At the HSE06 level, the Fe_Ga-V_N complex in alpha-GaN (charge +1, spin 5/2, about Cs symmetry, nucleus: Ga with 3 N at 1.93 to 1.94 Å, 3.21 Å from the atom with the most spin, mean of 2 alike) (remark: the isotropic part lacks core polarization) shows a ⁶⁹Ga principal hyperfine coupling constant (smallest in magnitude) of 17.8 MHz, a ⁶⁹Ga A-tensor eigenvalue of intermediate magnitude of 18.2 MHz and a largest-magnitude principal value of the ⁶⁹Ga hyperfine tensor of 24.3 MHz.
At the HSE06 level, Zn on Ga's site in beta-Ga2O3 [C2/m] (charge +1, spin 1, on the Ga site with 4 O at a mean 1.84 Å, about Cs symmetry, nucleus: Ga with 4 O at 1.82 to 1.87 Å, 3.23 Å from the atom with the most spin) (remark: the isotropic part lacks core polarization) shows a ⁶⁹Ga principal hyperfine coupling constant (smallest in magnitude) of -28.9 MHz, a ⁶⁹Ga A-tensor eigenvalue of intermediate magnitude of -30.1 MHz and a largest-magnitude principal value of the ⁶⁹Ga hyperfine tensor of -30.3 MHz.
According to HSE06, a Se_O center in ZnGaInO4 [P2/m, no. 10] (Ga and Zn ordered in rows, charge +3, spin 1/2, on the O site with 1 Ga and 3 In at a mean 2.15 Å, about C1 symmetry, nucleus: Ga with 4 O at 1.81 to 1.93 Å and 1 Se at 2.63 Å, 2.63 Å from the atom with the most spin) (remark: this charge is never the stable one; the isotropic part lacks core polarization) has a ⁶⁹Ga principal hyperfine coupling constant (smallest in magnitude) of -22.7 MHz, a ⁶⁹Ga A-tensor eigenvalue of intermediate magnitude of -30.4 MHz and a largest-magnitude principal value of the ⁶⁹Ga hyperfine tensor of -31.1 MHz.